vdW-DF3-opt2 gives BaLi2Si (P63/mmc) (remark: doubtful: it includes the strain energy of another functional's geometry) a ΔEf of -0.27 eV atom⁻¹. MACE-MPA-0 (machine-learned potential) predicts that Ge1 Hf3 N2 (P6_3/mmc) has a ΔEf of -1.35 eV atom⁻¹. PET-OMat-S (machine-learned potential) gives PtNi3SiGe (P-6m2) a ΔEf of -0.30 eV atom⁻¹. vdW-DF2 gives MgPb3Sn2Te6 (P3m1) a ΔEf of -0.46 eV atom⁻¹. MACE-MPA-0 (machine-learned potential) predicts that O6 Sb1 Sc1 Y2 (R3) has a ΔEf of -3.03 eV atom⁻¹. r²SCAN+SOC predicts that TaMo3 intermetallic (Immm) (remark: doubtful: it includes the strain energy of another functional's geometry) has a ΔEf of -0.13 eV atom⁻¹. r²SCAN predicts that Ni2Cu4Al7Sn (Pm) has a ΔEf of -0.23 eV atom⁻¹. r²SCAN predicts that Na2AgCuTe2 (sodium silver copper telluride) (P-6m2) has a ΔEf of -0.59 eV atom⁻¹. r²SCAN gives V4NiGaC2 (vanadium nickel gallium carbide) (P-6m2) a ΔEf of -0.50 eV atom⁻¹. LDA+SOC predicts that Zr2WAl2 intermetallic (P4/mbm) has a ΔEf of -0.22 eV atom⁻¹. TPSS predicts that RuCoSi4 (ruthenium cobalt silicide) (R-3m) (remark: doubtful: it includes the strain energy of another functional's geometry) has a ΔEf of -0.35 eV atom⁻¹. In the lab, KAlO2 (Pbca) shows a formation enthalpy of -1141 kJ/mol (298 K). SevenNet-l3i5 (machine-learned potential) gives potassium metaaluminate (P6_3/mmc) a ΔEf of -2.34 eV atom⁻¹. GGA-PBEsol gives Ca3NiVO6 (calcium nickel vanadium oxide) (R-3c) (remark: doubtful) a ΔEf of -2.52 eV atom⁻¹. AM05 predicts that Pd2AgCu3 intermetallic (Fddd) (remark: doubtful: it includes the strain energy of another functional's geometry) has a ΔEf of -0.04 eV atom⁻¹. Experimentally, ZnSiP2 (I-42d) has a formation enthalpy of -123.9 kJ/mol. TM predicts that zinc silicon diphosphide (Pna2_1) (remark: doubtful: it includes the strain energy of another functional's geometry) has a ΔEf of -0.25 eV atom⁻¹. BLYP gives Ag1 Ba4 Cu1 O8 Sb2 (I4/mmm) (remark: doubtful: it includes the strain energy of another functional's geometry) a ΔEf of -1.68 eV atom⁻¹. MS-B86bl gives C8 Si3 Ti1 W4 (P3m1) a ΔEf of 0.35 eV atom⁻¹. r²SCAN+rVV10 gives MgCePt2P2 (magnesium cerium platinum phosphide) (P-3m1) a ΔEf of -1.09 eV atom⁻¹. GGA-PBEsol gives AuPd2CoSn2 (P3m1) a ΔEf of -0.25 eV atom⁻¹. GGA-PBEsol predicts that K2CuAuC4 (potassium copper gold carbide) (P4/mmm) has a ΔEf of 0.32 eV atom⁻¹. LDA gives AuLi2 intermetallic (Immm) (remark: doubtful: it includes the strain energy of another functional's geometry) a ΔEf of -0.47 eV atom⁻¹. r²SCAN predicts that Ag1 H1 Se1 (Cc) (remark: doubtful: it relaxed to a cell whose proportions differ from the given one's by over 8%) has a ΔEf of -0.06 eV atom⁻¹. r²SCAN+rVV10 gives Mo1 S1 Se3 Sn1 (Pm) a ΔEf of -0.44 eV atom⁻¹. r²SCAN gives KIrS2 (P63/mmc) a ΔEf of -0.89 eV atom⁻¹.